First-principles data

We ran PBEsol+DMFT on Ir2Co2SiGe in P4/nmm (2 + 2 superlattice) and found that its largest long-lived d-shell local moment in the paramagnetic state is 0.489 μB, its largest instantaneous d-electron local moment is 1.481 μB and its mass enhancement factor is 1.461.

When IrCd2Sn2 in Aea2 (1 + 1 superlattice) is calculated with PBEsol, the mass density is 9.475 g cm⁻³, the average nearest-neighbor distance is 2.720 Å, the unit-cell parameter a is 6.290 Å, the b-axis length is 6.266 Å, the c-axis lattice parameter is 11.64 Å and the mean nearest-neighbour (NN) distance of tin for a coordination number of 9 is 3.066 Å.

We ran PET-OMat-S (machine-learned potential) on YScAu2Cd2 in P4/mmm (1 + 1 superlattice) and found that its volume is 21 Å³/atom.

When CoIr2PdSi2Ge2 in Pm (1 + 1 superlattice) is calculated with SevenNet-l3i5 (machine-learned potential), the polycrystalline shear modulus in the Voigt-Reuss-Hill approximation is 35.37 GPa, the VRH Young's modulus is 98.52 GPa, the highest Γ-point phonon frequency of the simulation cell is 418.6 cm^-1, the ν_VRH is 0.393, the speed of sound (longitudinal, polycrystalline) is 4.352 km s⁻¹ and the shear sound speed (polycrystalline) is 1.828 km s⁻¹.

We ran PBEsol on NbVMoAl in Ama2 (remark: doubtful: the average over energy may be far from the value at the Fermi level itself, and can even change the other way) and found that its average DOS within approximately ±0.4 eV of the Fermi level is 1.130 states/eV per atom.

When Yb4Bi2O in I4/mmm is calculated with SevenNet-l3i5 (machine-learned potential), the volume is 26 Å³/atom.

We ran PBEsol on Cs2CaMgSb2 in P-4m2 and found that its directional harmonic mean hole mass ⟨1/mh*⟩⁻¹ is 0.811 m_0, its polycrystalline shear modulus in the Voigt-Reuss-Hill approximation is 10.71 GPa, its VRH Young's modulus is 27.13 GPa, its elastic stiffness c11 is 40.60 GPa, its elastic stiffness c12 is 9.32 GPa and its elastic stiffness c13 is 12.12 GPa.

When Au4Ni in I4/mmm is calculated with PBEsol+DMFT, the largest long-lived d-shell local moment in the paramagnetic state is 0.324 μB, the largest instantaneous d-electron local moment is 1.001 μB and the mass enhancement factor is 1.736.

We ran PBEsol on HfSnPb in Amm2 (1 + 1 superlattice) and found that its volume is 23 Å³/atom.

When TaPtSe4 in P-3m1 (1 + 1 superlattice) is calculated with r2SCAN+D3(BJ), the elastic stiffness c33 is 35.05 GPa, the elastic stiffness c44 is 13.62 GPa and the ν_VRH is 0.249.

We ran PET-OMat-S (machine-learned potential) on Mg3Cd3Se2Te4 in Cm and found that its E_f is -0.8 eV atom⁻¹.

We ran N12 on InBiSe2 in R-3m and found that its elastic stiffness c44 is 28.37 GPa, its ν_VRH is 0.260, its speed of sound (longitudinal, polycrystalline) is 3.013 km s⁻¹, its shear sound speed (polycrystalline) is 1.717 km s⁻¹ and its ΘD (elastic) is 186.2 K.

We ran MACE-MPA-0 (machine-learned potential) on Ti3Mn3O in P31m (1 + 1 superlattice) and found that its ΘD (elastic) is 350.3 K.

We ran HSE06 on Rb2Cu2SSe in Amm2 and found that its mass density is 3.474 g cm⁻³, its average nearest-neighbor distance is 2.597 Å, its unit-cell parameter a is 5.109 Å, its b-axis length is 5.133 Å, its c-axis lattice parameter is 14.91 Å and its mean nearest-neighbour (NN) distance of rubidium for a coordination number of 9 is 3.613 Å.

When gallium vanadate in I-4 is calculated with HSE06, the E_f is -2.3 eV atom⁻¹.

We ran r²SCAN on Mg2Ag2AsP in P4mm (1 + 1 superlattice) and found that its volume is 18 Å³/atom.

We ran r²SCAN on Fe2CuCo2NiGa2 in P-4m2 and found that its average DOS within approximately ±0.4 eV of the Fermi level is 0.461 states/eV per atom, its spin polarisation in the vicinity of the Fermi level is -25.34 % and its highest spin magnetic moment among all atomic sites is 2.909 μB.

We ran PET-OMat-S (machine-learned potential) on MnMoIr6 in P-6m2 (1 + 1 superlattice) and found that its ΘD (elastic) is 377.8 K.

When LaCuAuGa2 in I-4m2 is calculated with PBEsol, the volume is 19 Å³/atom.

When BaCaAg in Cmcm is calculated with MACE-MPA-0 (machine-learned potential), the polycrystalline shear modulus in the Voigt-Reuss-Hill approximation is 9.86 GPa, the VRH Young's modulus is 25.24 GPa, the highest Γ-point phonon frequency of the simulation cell is 155.4 cm^-1, the ν_VRH is 0.280, the speed of sound (longitudinal, polycrystalline) is 2.774 km s⁻¹ and the shear sound speed (polycrystalline) is 1.535 km s⁻¹.

We ran vdW-DF-C09 on La2Pd2Ga4SiGe in Pmm2 (1 + 1 superlattice) (remark: doubtful: it includes the strain energy of another functional's geometry) and found that its E_f is -0.7 eV atom⁻¹.

When LaSO in Cmce is calculated with LAK (remark: doubtful: it includes the strain energy of another functional's geometry), the E_f is -3.0 eV atom⁻¹.

When HfZrCu2Ga2 in P-6m2 (2 + 2 superlattice) is calculated with HSE06, the computed band gap is 0.0 eV.

When Au4AgIn in Cmmm is calculated with PET-OMat-S (machine-learned potential), the E_f is -0.1 eV atom⁻¹.

When CaIrPtSi2 in P4/nmm is calculated with HSE12s, the volume is 17 Å³/atom.

We ran HSE06 on NaCl-type mercury telluride and found that its average DOS within approximately ±0.4 eV of the Fermi level is 0.448 states/eV per atom.

We ran SevenNet-l3i5 (machine-learned potential) on Co5Pd in P-6m2 and found that its E_f is 0.0 eV atom⁻¹.

When Cr3Si-type Mo3Pt is calculated with PET-MAD-S 1.6 (machine-learned potential), the E_f is -0.1 eV atom⁻¹.

We ran PET-OMat-S (machine-learned potential) on Fe2Co2PtNi in P6mm (1 + 1 superlattice) and found that its E_f is 0.0 eV atom⁻¹.

We ran r²SCAN on LaAlTeSe in P1 (2 + 2 superlattice) and found that its E_f is -1.4 eV atom⁻¹.

When cubic perovskite YAlO3 in Pm-3m is calculated with HSE06, the E_f is -3.4 eV atom⁻¹. Experiment gives YAlO3 (perovskite, Pnma) a formation enthalpy of -1813.4 kJ/mol (298 K).

We ran PBEsol on FeIr4ZnGa2 in P4/mmm and found that its speed of sound (longitudinal, polycrystalline) is 4.942 km s⁻¹, its shear sound speed (polycrystalline) is 2.528 km s⁻¹ and its ΘD (elastic) is 354.4 K.